DFT results

## Zr₄Nb₂Ge₃C₃ (space group C2/c, monoclinic)
r²SCAN results
density of electronic states at εF: 0.39 per eV per atom

## Fe₂Ni₉Au (space group P4/mmm, tetragonal)
r²SCAN results
second-order elastic constant C11: 283 GPa
second-order elastic constant C12: 171 GPa
second-order elastic constant C13: 165 GPa
second-order elastic constant C33: 283 GPa
second-order elastic constant C44: 123 GPa
second-order elastic constant C66: 139 GPa

## Sr₃GaP₃ (space group Pnma, orthorhombic)
r²SCAN+rVV10 results
principal EFG component Vzz at the Ga site: -3.81 ×10²¹ V/m²
asymmetry parameter of the electric field gradient at Ga: 0.54
magnitude of CQ(Ga): 15.8 MHz
highest ν_NQR(Ga): 8.25 MHz

## V₆Mo₅Sn (space group Immm, orthorhombic)
r²SCAN results
density of electronic states at εF: 0.70 per eV per atom

## Ti₂MnIr₂ZnAl₂ (space group P4̄m2, tetragonal)
r²SCAN results
second-order elastic constant C11: 363 GPa
second-order elastic constant C12: 100 GPa
second-order elastic constant C13: 153 GPa
second-order elastic constant C33: 290 GPa
second-order elastic constant C44: 137 GPa
second-order elastic constant C66: 82.5 GPa

## Ta₄Ni₂C (space group Fd3̄m, cubic)
r²SCAN results
first-neighbor distance r(Ta–C): 2.16 Å
first-neighbor distance r(Ta–Ni): 2.49 Å

## Ag₂AlBS₄ (space group I4̄, tetragonal)
r²SCAN results
first-neighbor distance r(B–S): 1.94 Å
first-neighbor distance r(Al–S): 2.26 Å
first-neighbor distance r(Ag–S): 2.52 Å

## CrMnIr₆ (space group P4/mmm, tetragonal)
r²SCAN results
Cr-3d N(EF) per eV per Cr atom: 0.52
Mn-3d N(EF) per eV per Mn atom: 0.56
Ir-5d N(EF) per eV per Ir atom: 0.76